Simulation summary

bond scission of adsorbed RuO3 that gives RuO2* and O* on ruthenium (10-11) by RPBE//rev-vdW-DF2 (remark: the top lies below the separated reactants or products) => activation barrier from the adsorbed reactant -0.01 eV, energy of the transition state relative to the gas-phase reactant -3.99 eV
reaction Ru(chd)* → Ru* + chd* on Al-terminated RuAl(100), chd: 1,3-cyclohexadiene by harmonic transition-state theory on r2SCAN+rVV10//rev-vdW-DF2 (remark: the same calculation in rev-vdW-DF2 missed its lab check on barriers; only an estimate, as no saddle converged) => log10 of the forward rate constant in s⁻¹ (200 °C) -7.7, log10 of the forward rate constant in s⁻¹ (300 °C) -4.2, log10 of the forward rate constant in s⁻¹ (400 °C) -1.7, log10 of the backward rate constant in s⁻¹ (300 °C, per site at unit coverages) 7.5
rhodium aluminide (RhAl) in Pm-3m, cubic, free-standing [100] NW (diameter 0.48 nm), 4 atoms per repeat, as Al2Rh2 by PBEsol on rescaled r2SCAN geometries (remark: this method missed its lab check on elements' work functions) => work function 4.04 eV
a free-standing (100) film of 6 cation layers cut from non-polar orthorhombic (Pbcn) HfO2, indexed on a 4.9 × 5.7 × 5.2 Å cell, with 1 HF taken up on each face per 30 Å² cell by one-shot HSE06 on r2SCAN+rVV10 orbitals and geometries (remark: this method missed its lab check; sensitive to the arrangement of H; the k-mesh can miss a band edge) => ionisation energy (from the bulk band edge, mean of both faces) 9.11 eV
gaseous Mn(CO)3, name: tricarbonylmanganese by B2GP-PLYP-D3(BJ)//ωB97X-D3(BJ) (remark: not checked against measurements; spin-contaminated; a ground state's spin is unsure) => adiabatic electron affinity 0.64 eV
P substituting for Si at the coincidence interface of Si-terminated CoSi2(111) with two sheets of graphene, substituting on the most open Si site, one solute atom per 1.10 nm², matched at 3:7 surface cells, rotated by 10.9°, graphene strained by 0.1% and 0.1% by r2SCAN+rVV10 (remark: not checked against measurements; an idealized interface, with no sites tried inside the graphene) => segregation energy from a substitutional site in bulk CoSi2 (negative if bound) -0.82 eV
gaseous CCl4, name: carbon tetrachloride by ωB97M-V without VV10//ωB97X-D3(BJ) => dipole moment 0.00 D, mean static electronic polarizability 10.4 Å³
clean molybdenum (110) surface, reaction C2H5S* + H2 → EtSH + H* at a full inhibitor layer of ethanethiol (bound by EtSH → C2H5S* + ½ H2; 5.9 per nm²), 1.54 nm² cell by RPBE//r2SCAN+rVV10 (remark: r2SCAN+rVV10 missed its lab check on layers' densities and losses; a higher saddle may lie on the way; an unconfirmed saddle) => transition-state energy (relative to the separated reactants) 1.13 eV, largest barrier from a minimum on the path itself 1.47 eV
initially bare α-Al2O3(0001), after adsorbing 10.2 HBr per nm², 1.37 nm² cell by r2SCAN+rVV10 (remark: a rebuilt layer, which a real surface needn't reach) => mean Bader charge before the modification (surface Al bonded to 1 Br of the added atoms) 2.58 e, mean Bader charge after the modification (surface Al bonded to 1 Br of the added atoms) 2.56 e, mean length of the intact back bonds to O before the modification (surface Al bonded to 1 Br of the added atoms) 1.864 Å, mean length of the intact back bonds to O after the modification (surface Al bonded to 1 Br of the added atoms) 1.873 Å
scandium trialuminide (Al3Sc), (132) slab, L12 structure, unreconstructed, vicinal to (111), lowest-energy edge termination in PBEsol at midway chemical potentials, whose least coordinated atom is Sc with 6 neighbours, with 0.33 more Sc atoms per period than the crystal and its terraces would have by LDA on rescaled PBEsol geometries (remark: not checked against measurements) => work function 3.70 eV
hydrogen-containing amorphous carbon (36 at.% H, cell formula C96H54), reaction C=C + H2O → C(OH)-CH of one molecule with one C=C bond, at one 1.37 Å bond picked for a low product, with the attacked C bonded to 1 H and 2 C, and the double bond's other C to 3 C at angles of 108° and 127° to the bond by r2SCAN+rVV10 (remark: not checked against measurements; the glass is a bond-switching model) => energy of the molecule beside the bond before it reacts (relative to the free gas and the empty glass) -0.40 eV
the gas-phase dissociative ionization e⁻ + CF3NO → CF3N + O⁺ + 2 e⁻, parent molecule: trifluoronitrosomethane by B2GP-PLYP-D3(BJ)//ωB97X-D3(BJ) (remark: this method's mean absolute error is over its lab check's limit) => thermochemical threshold energy at 0 K 18.49 eV
LiF(s) in Fm-3m, etch reaction LiF(s) + HCOOH(g) → Li(HCOO)(g) + HF(g) by ωB97M-V//r2SCAN+rVV10 (remark: only r2SCAN+rVV10 has a lab check's verdict) => overall reaction energy per atom removed 2.51 eV
rutile TiO2(110) after chlorination to a terminal Cl density of 2.6/nm² and a bridging Cl density of 2.6/nm², etch step *TiCl + HCl(g) → *TiCl-Cl + H (on 1 O) (HCl splitting its H-Cl bond), 1.15 nm² cell by ωB97M-V//r2SCAN+rVV10 (remark: not checked against measurements; includes the strain of a crowded layer; other bonds change too; sensitive to the slab's thickness; the product isn't quite the equation's) => reaction energy (from the separated reactants to the product) -1.02 eV
(Y, P)-codoped t-HfO2 (P42/nmc) with dopants on 9.38% and 9.38% of cation sites, respectively, stress-free, one quasi-random Hf26Y3P3O64 cell by r2SCAN+rVV10 (remark: not checked against measurements; the tetragonal cell is distorted, and is tetragonal only on average; the cell is held, and may deform if free) => mean optical permittivity 4.48
Re2Al in I4/mmm, 0.2 at.% excess Al by PBEsol + dilute-defect thermodynamics (remark: the same calculation in r2SCAN missed its lab check on diffusion in compounds; the path's top is no true saddle, so the barrier is a little low) => effective activation energy at 300 °C of diffusion by the Re vacancy, formation plus migration (along c) 5.98 eV
Cd-doped GaAs (F-43m, 6.9×10²⁰ cm⁻³, 3.12% of Ga sites substituted), periodic array of neutral dopants, at the undoped r2SCAN lattice, no spin-orbit coupling by LAK on r2SCAN geometries (remark: not checked against measurements) => Fermi level below the valence band edge 0.203 eV, Fermi level below the conduction band edge 1.543 eV
intermetallic YAu3 in Pmmn, orthorhombic, r2SCAN structure, axes a < c < b by r2SCAN + Boltzmann transport with a constant mean free path (remark: this method missed its lab check; the mean Hall coefficient's sign depends on the scattering that is assumed; the bands' parts of the mean Hall coefficient nearly cancel, so unequal scattering could change even its sign) => ordinary weak-field Hall coefficient at 295 K (negative if electron-like) (field along a) -0.286 ×10⁻¹⁰ m³/C, ordinary weak-field Hall coefficient at 295 K (negative if electron-like) (field along b) 0.477 ×10⁻¹⁰ m³/C, ordinary weak-field Hall coefficient at 295 K (negative if electron-like) (field along c) 3.67 ×10⁻¹⁰ m³/C, ordinary weak-field Hall coefficient at 295 K (negative if electron-like) (averaged over directions) 1.29 ×10⁻¹⁰ m³/C
yttrium aluminum nitride YAl3N4 in Cm, monoclinic, magnesium-on-yttrium substitution (Mg(Y)), an ordered alloy by DD-RSH-CAM (remark: this method missed its lab check) => transition level above valence band (+1/0) 1.07 eV, transition level below conduction band (+1/0) 3.20 eV, transition level above valence band (0/-1) 1.44 eV, transition level below conduction band (0/-1) 2.83 eV
gaseous MoO(OMe), name: methoxooxomolybdenum by PBE0-D3(BJ)//ωB97X-D3(BJ) (remark: not checked against measurements) => vertical ionization energy 7.84 eV, adiabatic ionization energy 7.71 eV, vertical electron affinity 0.73 eV, adiabatic electron affinity 0.79 eV, anion vertical detachment energy 0.81 eV
an O vacancy in amorphous Ga-Zn oxide (Ga:Zn = 1:5), 150-atom sample no. 7, Fermi level at the conduction band minimum, against ½O2 by HSE06 (relaxed in HSE06) (remark: a learned potential made the glass; not checked against measurements; corrected for the glass's own relaxation) => formation energy at the most stable site (charge +2) 2.50 eV
gaseous As(CF3)⁻, anion of: (trifluoromethyl)arsenic by ωB97M-V//ωB97X-D3(BJ) => ground-state spin multiplicity 2
tantalum nitride (TaN) in P-62m, hexagonal, interstitial fluorine diffusion, on the way F takes a site of N and pushes that atom out, in the fastest direction, along [001], under 1 bar of F2, as if the solution stayed dilute and no compound formed by r2SCAN + harmonic transition-state theory (remark: not checked against measurements; a lower path may have been missed; beyond the dilute limit, so only a formal value) => log10 of the permeability in atoms/(m s) (100 °C) -28.1, log10 of the permeability in atoms/(m s) (400 °C) -7.5, log10 of the permeability in atoms/(m s) (800 °C) 2.0
low-density a-InGaZnO4 model with ρ = 5.24 g·cm⁻³, 96 O atoms, defect-free, quenched sample 5 by r2SCAN with semicore states (remark: such values missed their lab check; a learned potential made the glass) => mean size of the quadrupole coupling C_Q of ¹⁷O (over all) 4.03 MHz, mean size of the quadrupole coupling C_Q of ¹⁷O (over the 62 bonded to 3 metals) 4.80 MHz, mean size of the quadrupole coupling C_Q of ¹⁷O (over the 33 bonded to 4 metals) 2.57 MHz